Calculated properties

Q: What does LDA give for TiSi₂C₃ [P6₃mc, No. 186]?
A: The theoretical width of the largest electronic gap close to EF is 1.050 eV and the theoretical HOMO-LUMO energy gap ΔEHL is 1.050 eV.